DFT results

Calculations on BaCu2Ge (#194) with r²SCAN yield an E_f of -0.3 eV per atom.
Calculations on Y2Ni2Ga7Ge (#107) with r²SCAN yield an E_f of -0.5 eV per atom.
With r²SCAN, we obtain for CoRhAs (F-43m) an E_f of -0.2 eV per atom.
With r²SCAN+rVV10, we obtain for C6H7NO5 (#2) an E_f of -0.6 eV per atom.
Calculations on C38H30CuN4O4 (#2) with r²SCAN+rVV10 yield an E_f of -0.1 eV per atom.
With r²SCAN, we obtain for InBF4 (#31) an E_f of -2.7 eV per atom.
With r²SCAN, we obtain for VZn (#67) an E_f of -0.1 eV per atom.
With r²SCAN, we obtain for BaCuGe (#62) an E_f of -0.4 eV per atom.
Calculations on K2CuP2O7 (#62) with r²SCAN+U yield an E_f of -2.3 eV per atom.
Calculations on MgZrIrAl (#216) with r²SCAN yield an E_f of -0.7 eV per atom.
With r²SCAN, we obtain for Na2NpGeO6 (#84) an E_f of -2.4 eV per atom.
With r²SCAN, we obtain for Pt12InSb3 (#42) an E_f of -0.3 eV per atom.
Calculations on Rb3K3SnI8 (#166) with r²SCAN+rVV10 yield an E_f of -1.5 eV per atom.
With r²SCAN+rVV10, we obtain for Ti2NbSe6 (#12) an E_f of -1.2 eV per atom.
With r²SCAN+U, we obtain for Ca3CoO6 (#5) an E_f of -2.2 eV per atom.
Calculations on CaIr3Si7 (#167) with r²SCAN yield an E_f of -0.7 eV per atom.
Calculations on CuFe5O8 (#216) with r²SCAN+U yield an E_f of -1.5 eV per atom.
With r²SCAN, we obtain for Mg8Pd2Ag (#12) an E_f of -0.3 eV per atom.
With r²SCAN+rVV10, we obtain for RbSnGeTe3 (#63) an E_f of -0.5 eV per atom.
Calculations on Sc10Sn3As3 (#189) with r²SCAN yield an E_f of -0.9 eV per atom.
Calculations on C7H13EuN2O12 (#2) with r²SCAN+rVV10 yield an E_f of -1.0 eV per atom.
Calculations on Sr2Ni3CuP4 (#115) with r²SCAN yield an E_f of -0.8 eV per atom.
With r²SCAN, we obtain for LaLuS3 (Cmcm) an E_f of -2.4 eV per atom.
With r²SCAN, we obtain for La2Rh3ZnSn4 (#115) an E_f of -0.7 eV per atom.